First-principles data

InBPAs in Pmm2 by HSE06 (remark: without LO-TO splitting) -> maximum zone-center phonon frequency (no LO-TO splitting) 796 cm^-1
hexagonal GeIn2Ni3 in P6/mmm, #191, -2.4% (11-20) biaxial strain, out-of-plane dimension fixed by PET-MAD-S 1.6 (machine-learned potential) (remark: without LO-TO splitting) -> maximum zone-center phonon frequency (no LO-TO splitting) 326 cm^-1
rhombohedral ClHSZr in R3m, #160, under uniaxial strain of +2.4% in the [1-100] direction, other dimensions fixed by HSE06+D3(BJ) (remark: without LO-TO splitting) -> maximum zone-center phonon frequency (no LO-TO splitting) 1391 cm^-1
Si3Sn in C2/m by GFN1-xTB (tight binding) (remark: without LO-TO splitting) -> maximum zone-center phonon frequency (no LO-TO splitting) 484 cm^-1
MgZnO2 in R3m, at 10 GPa by PBEsol (remark: without LO-TO splitting) -> maximum zone-center phonon frequency (no LO-TO splitting) 594 cm^-1
rhombohedral BCl2CsO3Zn2 in R32, #155, biaxial ε∥ = -0.5%, (0001) plane by SevenNet-0 (machine-learned potential) (remark: without LO-TO splitting) -> maximum zone-center phonon frequency (no LO-TO splitting) 1216 cm^-1
YAg4Ga in F-43m by SevenNet-l3i5 (machine-learned potential) (remark: without LO-TO splitting) -> maximum zone-center phonon frequency (no LO-TO splitting) 233 cm^-1
CdAl3N in Pm-3m by HSE06 (remark: without LO-TO splitting) -> maximum zone-center phonon frequency (no LO-TO splitting) 373 cm^-1
orthorhombic Ag2V in Cmcm, #63 by HSE06 (remark: not the ground state; doubtful: the cell isn't fully relaxed; without LO-TO splitting) -> maximum zone-center phonon frequency (no LO-TO splitting) 199 cm^-1
orthorhombic Ga2Mg3Rh in Immm, #71 by HSEsol (remark: doubtful: it relaxed to a cell whose proportions differ from the given one's by over 8%; without LO-TO splitting) -> maximum zone-center phonon frequency (no LO-TO splitting) 299 cm^-1
trigonal CNSi2Zr4 in P-3m1, #164 by MACE-MPA-0 (machine-learned potential) (remark: without LO-TO splitting) -> maximum zone-center phonon frequency (no LO-TO splitting) 460 cm^-1
tetragonal AuCuPt2 in P4/mmm, #123 by PET-OMat-S (machine-learned potential) (remark: without LO-TO splitting) -> maximum zone-center phonon frequency (no LO-TO splitting) 179 cm^-1
orthorhombic CuSb2Sn in Cmmm, #65 by LDA (remark: without LO-TO splitting) -> maximum zone-center phonon frequency (no LO-TO splitting) 212 cm^-1
monoclinic Al5As2Sb3 in Cm, #8, +2.25% (001) biaxial strain, out-of-plane dimension fixed by HSE06 (remark: without LO-TO splitting) -> maximum zone-center phonon frequency (no LO-TO splitting) 335 cm^-1
hexagonal NaZnSb (sodium zinc antimonide) in P-6m2, #187 by PET-MAD-S 1.6 (machine-learned potential) (remark: without LO-TO splitting) -> maximum zone-center phonon frequency (no LO-TO splitting) 224 cm^-1
Y6O in P-31m by PBEsol (remark: without LO-TO splitting) -> maximum zone-center phonon frequency (no LO-TO splitting) 300 cm^-1